monolayer PtSeTe stacked on monolayer WSe2 | r²SCAN+rVV10 | E_bind: 15.78 meV/Å² | d_int: 3.675 angstrom | interface dipole potential step: -0.012 eV
TaIr3 on AlGaAs2(001) | r²SCAN | specific interfacial energy: 1.18 J/m^2
SrZrO3/BaHfxTi1−xO3 (x = 0.25) heterostructure on NdScO3(001) | a dielectric-dependent hybrid + SOC (remark: this method failed a lab check: barrier for electrons) | CBO (BaHf0.25Ti0.75O3 relative to SrZrO3): -1.779 eV
CuAu(101)/MoSi2(001) stack | r²SCAN+rVV10 | work of separation: 2.62 J/m^2 | Wad (capped at 2γ_metal): 2.62 J/m^2 | equilibrium wetting angle θeq: 30 degrees | metal–substrate distance: 1.91 angstrom
In0.0625Al0.5625Ga0.375N/AlxGa1−xN (x = 0.875) heterostructure on GaN(0001) | HSE06 + SOC (remark: this method failed a lab check: barrier for holes) | VBO (In0.0625Al0.5625Ga0.375N relative to Al0.875Ga0.125N): 0.194 eV
Al3La in contact with a-Al2O3 | r²SCAN with HSE06 band edges (remark: a learned potential made the glass; doubtful) | hole barrier height: 4.952 eV
film of orthorhombic TiGe2(111) on wurtzite-stannite Cu2MgSiS4(010) | r²SCAN+rVV10 (remark: this method failed a lab check: work of separation) | work of separation: 0.52 J/m^2
Ge_Si substitutional impurity at the TiSi(010)∥Si(110) interface, 1.59×10¹⁴ per cm² | HSE06 (remark: the contact is strongly strained; an idealized interface; the same calculation in r2SCAN failed its lab check) | solute segregation energy ΔE_seg referenced to a bulk-like site in Si: -0.10 eV | interface segregation energy with respect to a bulk-like site in TiSi: -0.51 eV | impurity energy in bulk TiSi relative to bulk silicon: 0.41 eV
cubic SiGe(110)/monoclinic PaOBr3(001) heterointerface | r²SCAN+rVV10 with HSE06 band edges | VBO (SiGe relative to PaOBr3): 1.97 eV | CBO (SiGe relative to PaOBr3): 0.17 eV
film of trigonal PtSe2(0001) on rhombohedral Al2O3(0001) | r²SCAN+rVV10 | shortest film–substrate distance: 2.75 angstrom | interfacial dipole energy: -0.42 eV
P21/c Bi2O3(10-1) on Fd-3m Si(100) | r²SCAN+rVV10 | work of separation: 1.40 J/m^2 | shortest film–substrate distance: 1.64 angstrom | interfacial dipole energy: -1.53 eV
film of cubic SrF2(111) on tetragonal WSi2(110) | r²SCAN+rVV10 (remark: an idealized interface; this method failed its lab check) | reciprocal of the frozen-ion interface capacitance per unit area: 1.7 m²/F | frozen-ion interfacial contribution to the equivalent oxide thickness: 0.6 angstrom
Ag(110)/single-layer WSe2 | r²SCAN+rVV10 with HSE06 band edges (remark: this method failed a lab check: a barrier's change between two contacts, against spectra) | electron barrier height: 0.479 eV | hole barrier height: 1.27 eV
SrSnxGe1−xO3 (x = 0.75)/CaTiO3 heterostructure on SrTiO3(001) | a dielectric-dependent hybrid + SOC (remark: this method failed a lab check: barrier for electrons) | CBO (CaTiO3 relative to SrSn0.75Ge0.25O3): 0.290 eV
B32 LiGa(111)/trigonal BaMg2Bi2(0001) Schottky contact | r²SCAN+rVV10 with HSE06 band edges (remark: this method failed a lab check: a barrier's change between two metals on one substrate) | electron barrier height: 0.24 eV
cubic AlSb(110)/tetragonal CdSnAs2(110) heterointerface | r²SCAN+rVV10 with HSE06 band edges (remark: not checked against measurements) | VBO (AlSb relative to CdSnAs2): 0.10 eV | CBO (AlSb relative to CdSnAs2): 1.46 eV
film of half-Heusler YPtSb(110) on hexagonal LaSeF(10-12) | r²SCAN+rVV10 | work of separation: 1.03 J/m^2 | shortest film–substrate distance: 2.19 angstrom | interfacial dipole energy: 0.35 eV
BaxPb1−xSnO3 (x = 0.5)/LaLuO3 heterostructure on BaSnO3(001) | a dielectric-dependent hybrid + SOC (remark: this method failed a lab check: barrier for electrons) | CBO (LaLuO3 relative to Ba0.5Pb0.5SnO3): 4.043 eV
tetragonal InGaP2(112) [zincblende (110)]/monoclinic XeF4(10-2) heterointerface | r²SCAN+rVV10 with HSE06 band edges | VBO (InGaP2 relative to XeF4): 1.30 eV | CBO (InGaP2 relative to XeF4): -1.57 eV
pyrochlore Bi2Ir2O7(111)/rhombohedral YOF(0001) Schottky contact | r²SCAN+rVV10 with HSE06 band edges (remark: this method failed a lab check: a barrier's change between two metals on one substrate) | electron barrier height: 3.01 eV | hole barrier height: 3.65 eV
cubic CsF(100)/proustite Ag3AsS3(11-20) heterointerface | r²SCAN+rVV10 with HSE06 band edges | VBO (CsF relative to Ag3AsS3): -2.74 eV | CBO (CsF relative to Ag3AsS3): 2.83 eV
Ta3Ga in contact with a-HfO2 | r²SCAN (remark: a learned potential made the glass) | electrode work function (WF) after interface cleavage: 4.121 eV | unrelaxed Wad: 2.163 J/m^2
α-Ta(110)/rhombohedral B(10-11) Schottky contact | r²SCAN+rVV10 with HSE06 band edges (remark: this method failed a lab check: a barrier's change between two metals on one substrate) | electron barrier height: 1.16 eV | hole barrier height: 0.89 eV
Re(0001)/Mg2SiO4(100) stack | r²SCAN+rVV10 (remark: this method failed a lab check: a work of adhesion's change between two substrates) | work of separation: 1.14 J/m^2 | Wad (capped at 2γ_metal): 1.14 J/m^2 | equilibrium wetting angle θeq: 130 degrees